First-principles data

diamond cubic Si, Au substitutional complexed with an In substitutional (Au_Si–In_Si), charge 0, spin 1, about C3v symmetry, nucleus: Si with 4 Si at 2.34 to 2.36 Å, 3.93 Å from the atom with the most spin, mean of 6 alike | PBEsol on HSE06 geometries (remark: the ground state is unsure; the isotropic part lacks core polarization) | isotropic HFCC of ²⁹Si -3.41 MHz | anisotropic ²⁹Si hyperfine constant b (A∥ = a + 2b) -1.66 MHz
4H-SiC, substitutional B impurity at the Si site complexed with a substitutional vanadium impurity at the Si site, 4H polytype, charge -1, spin 1/2, on the hexagonal site of Si and the quasi-cubic site of Si, about C1 symmetry, nucleus: Si with 4 C at 1.88 to 1.90 Å, 3.01 Å from the atom with the most spin | hybrid DFT (HSE06) (remark: the isotropic part lacks core polarization) | isotropic HFCC of ²⁹Si -22.0 MHz | anisotropic ²⁹Si hyperfine constant b (A∥ = a + 2b) -1.16 MHz